monoclinic hafnia, substitutional fluorine impurity at the oxygen site complexed with an oxygen vacancy, charge -1, on the O site with 4 Hf at 2.14 to 2.25 Å and the O site with 3 Hf at 2.04 to 2.14 Å, atom: F with 3 Hf at 2.11 to 2.25 Å and 4 O at 2.52 to 2.73 Å, part of the defect / r2SCAN / ground-state q$_{Bader}$(F) -0.80 e
amorphous Al$_{2}$O$_{3}$ surface with OH at an areal density of 7.2 nm⁻², F atom (bonded to Xe, and to Al of the surface) of intact adsorbed XeF2, adsorption density 0.90 nm⁻² / r2SCAN on r2SCAN+rVV10 geometries (remark: one small patch, and a learned potential made the glass; the surface is metastable, as it has a lower form; at best metastable, as a reacted form is lower) / Bader atomic charge q(F) in the electronic ground state -0.71 e
Ru(0001) slab with an ordered (2×2) overlayer of O adatoms in threefold hcp positions (¼ monolayer), F atom (in a molecule with no bond to the surface; bonded to Cl; F-Cl 1.70 Å) of intact adsorbed ClF3, adsorption density 0.99 nm⁻² / r2SCAN on r2SCAN+rVV10 geometries (remark: partly dissociated, with a bond stretched by over 18%; at best metastable, as a reacted form is lower; a charge-transfer final state, so the main line may lie higher) / final-state Bader charge of F, including the core-hole charge 0.03 e / Bader electrons gained by the adsorbate upon core-hole creation (overestimates the charge transfer) 1.00
α-quartz SiO$_{2}$(0001) with a geminal silanol density of 9.7 nm⁻², F atom (bonded to B; one of 3 alike) of intact adsorbed BF3, adsorption density 0.70 nm⁻² / r2SCAN on r2SCAN+rVV10 geometries / Bader atomic charge q(F) in the electronic ground state -0.84 e / final-state Bader charge of F, including the core-hole charge -0.01 e / Bader electrons gained by the adsorbate upon core-hole creation (overestimates the charge transfer) 0.09 / spread of the F 1s initial-state shifts across like atoms (highest minus lowest) 0.56 eV
Si$_{3}$N$_{4}$ (amorphous, 4.3 NH$_{2}$ + 4.3 NH per nm²), F atom (in F5Mo; bonded to Mo; F-Mo 1.92 Å) of reacted MoF6 (split into F5Mo (on N) and F (on Si)), adsorption density 0.86 nm⁻² / r2SCAN on r2SCAN+rVV10 geometries (remark: one small patch, and a learned potential made the glass; the surface is metastable, as it has a lower form; other products may be lower; less sure, as electrons probably drifted into a level that the hole pulls down) / final-state Bader charge of F, including the core-hole charge 0.03 e / Bader electrons gained by the adsorbate upon core-hole creation (overestimates the charge transfer) 0.35
clean monoclinic ZrO$_{2}$($\bar{1}$11) surface, F atom (bonded to 2 Zr of the surface) of reacted hexafluorobutadiene (split into C4F4 (on O and Zr) and 2 × F (on Zr)), adsorption density 0.75 nm⁻² / r2SCAN on r2SCAN+rVV10 geometries (remark: other products may be lower) / Bader atomic charge q(F) in the electronic ground state -0.77 e / final-state Bader charge of F, including the core-hole charge -0.03 e / Bader electrons gained by the adsorbate upon core-hole creation (overestimates the charge transfer) 0.19
dimerized Si(100) (2×1) with a monolayer of F, one on each dimer atom, surface F atom (bonded to B of the adsorbate; 0.5 Å above the adsorbate-free surface's top heavy atom) beside reacted BCl3 (split into BCl2F (with F from the slab, with no bond to the surface) and Cl (on Si)), adsorption density 0.85 nm⁻² / r2SCAN on r2SCAN+rVV10 geometries (remark: other products may be lower) / Bader atomic charge q(F) in the electronic ground state -0.83 e / final-state Bader charge of F, including the core-hole charge -0.03 e
bare NiSi(010), in the setting Pnma, whose b is the shortest axis, F atom (bonded to Si of the surface) of reacted CF2 (split into CF (on Ni and Si) and F (on Si)), coverage 0.89 per nm² / r2SCAN on r2SCAN+rVV10 geometries (remark: the thin slab distorts; the surface is metastable, as it has a lower form; other products may be lower) / Bader atomic charge q(F) in the electronic ground state -0.87 e / final-state Bader charge of F, including the core-hole charge -0.09 e / Bader electrons gained by the adsorbate upon core-hole creation (overestimates the charge transfer) 0.24